Simulation summary

ωB97X-D3(BJ) gives TS(ReCl$_{5}$ + SiH$_{4}$ → Re(SiH$_{3}$)Cl$_{4}$ + HCl, gas-phase silylation) (on the triplet potential energy surface) a total spin population on the atoms of the first reactant of 1.98.
ωB97X-D3(BJ) predicts that the reactant complex of the gas-phase ligand exchange WH3Br2 + AlH3 → WH4Br + AlH2Br (doublet) has a total spin population on the atoms of the first reactant of 0.98.